Sr2Sn4Sb3As (Cm, No. 8) by DFT-HSE06 -> volume 31 Å³ per atom